Crystal & Space group & System & Theory & r2SCAN work of adhesion to Cu(001) [J m-2] & Wetting ratio with the copper (001) surface calculated using the r²SCAN meta-GGA \\
\hline
MgPd$_{11}$P$_2$ & No. 123 & partner: Cu(001) & r2SCAN & 3.27 & 0.94 \\